trigonal PbAl₂Fe₃ (P3̄m1)
functional: r²SCAN+SOC
net spin moment: 0.91 μB/atom

orthorhombic copper germanate, -1% axial strain in the [010] direction
functional: LDA+U
remark: not the ground state
net spin moment: 0.20 μB/atom